| formula | space group | method | remark | formation energy [eV per atom] |
|---|---|---|---|---|
| AuGa6Sr | P4/mmm, No. 123 | MACE-MPA-0 (machine-learned potential) | - | -0.37 |
| AlHfSc | P63/mmc, No. 194 | DFT (PBEsol) | - | -0.23 |
| Cr3Mo2W6 | C2/m, No. 12 | PET-OMat-S (machine-learned potential) | - | 0.08 |
| Ti2Ge3 | C2/m | N12 | doubtful: it includes the strain energy of another functional's geometry | -0.58 |
| cadmium zirconate | Pnma, No. 62 | SOGGA | - | -2.46 |
| Al4Nb2Sc | I4/mmm, No. 139 | DFT (r2SCAN) | - | -0.45 |
| BaNiP4Pd | I-4m2, No. 119 | hybrid DFT (HSE06) | - | -0.74 |
| MgPb2Se4Zn | Pm, No. 6 | DFT (PBEsol) | - | -0.61 |
| MoTa7 | R-3m, No. 166 | SevenNet-l3i5 (machine-learned potential) | - | -0.04 |
| BaCu2Bi4 | Cmmm | r²SCAN+D3(BJ) | - | -0.09 |
| Au3CuNi8 | P-6m2, No. 187 | DFT (r2SCAN) | - | 0.24 |
| Fe3Ga | Pm-3n, No. 223 | DFT (r2SCAN) | - | -0.06 |
| Hg5Zn2Te7 | R-3m | PET-OMat-S (machine-learned potential) | - | -0.04 |
| CsF6HgIn | P312, No. 149 | hybrid DFT (HSE06) | - | -2.36 |
| Ag2LiSbTe4 | I-42m, No. 121 | MACE-MPA-0 (machine-learned potential) | - | -0.22 |
| cesium hexafluoroiodate(V) | R-3, No. 148 | DFT (LDA) | - | -2.23 |
| AgCd2GaS4 | I-42m, No. 121 | DFT (r2SCAN) | - | -0.72 |
| CTaTe2V | P3m1, No. 156 | RPA@r²SCAN | - | -0.48 |
| Co8Cr | I4/mmm, No. 139 | SevenNet-0 (machine-learned potential) | - | -0.02 |
| CuMg4Pd7Zr4 | Cm, No. 8 | optPBE-vdW | doubtful: it includes the strain energy of another functional's geometry | -0.59 |
| CrIrMn2 | Fm-3m, No. 225 | WC | doubtful: it includes the strain energy of another functional's geometry | 0.09 |
| AlBiLa2O6 | I4/m, No. 87 | DFT (r2SCAN) | - | -2.90 |
| Ba3O7Sc2 | I4/mmm, No. 139 | LAK | - | -3.07 |
| C40 tantalum digermanide | - | PET-OMat-S (machine-learned potential) | - | -0.23 |
| HgIn2Pt3 | P4/mmm, No. 123 | PET-MAD-S 1.6 (machine-learned potential) | - | -0.34 |
| Bi2ZnZr6 | P-62m, No. 189 | SCAN | doubtful: it includes the strain energy of another functional's geometry | -0.45 |
| AgB2CuSe4 | I-4, No. 82 | PET-MAD-S 1.6 (machine-learned potential) | - | -0.15 |
| AlCuNiPt | Pmmm, No. 47 | hybrid DFT (HSE06) | doubtful: it includes the strain energy of another functional's geometry | -0.64 |
| Ir2MgSn2 | P-3m1, No. 164 | DFT (PBEsol) | - | -0.31 |
| Sc2Te3Y | P-3m1, No. 164 | MACE-MPA-0 (machine-learned potential) | - | -1.19 |
| AgPd2Sn6 | C2/m, No. 12 | SCAN+rVV10 | doubtful: it includes the strain energy of another functional's geometry | -0.16 |
| CdIn4P4S | R3m, No. 160 | PET-OMat-S (machine-learned potential) | - | -0.31 |